Calculated properties

the gas-phase reaction Ru(cyclo[CHCHCHCHN])(EtCp) + Si(OH)3(Si(OH)3) → Ru(Si(OH)3)(EtCp) + Si(OH)3(cyclo[NCHCHCHCH]) (second reactant: a molecular model of an oxygen vacancy, which is an Si-Si bond; surface modeled: silica) was studied in ωB97X-D3(BJ), where its R_Ru–N (reacting bond in reactant 1) equals 2.18 angstrom, its Mayer bond index for the Ru-N bond that reacts in the first reactant equals 0.42, its q_Hirshfeld(Ru) in the first reactant equals 0.31 e, its reacting Si–Si bond distance in reactant 2 equals 2.32 angstrom, its order of the reacting silicon-silicon bond in the second reactant from Mayer analysis equals 0.88 and its second reactant's Hirshfeld charge on the reaction-site silicon atom equals 0.42 e.